[r2SCAN+rVV10] substrate-free film of 7 cation layers cut parallel to (0001) from a wurtzite-type GaN crystal (P63mc), 2×2 lateral cell of 35 Å², positive face decorated with OH⁻ and negative face with H⁺, 3 per face per cell (remark: not checked against measurements): ⟨M–N⟩ bond length of 3-coordinated N at the negative polar (P⁻) termination = 1.88 Å, mean atoms-in-molecules (AIM) charge per N atom bonded to 3 cations at the negative (P−) polar face = -1.60 e, average M–NH distance for NH bridging 3 metal centers on the P− side = 1.96 Å, mean Bader charge of μ_3-NH on the face at the negative end of the polarization = -1.10 e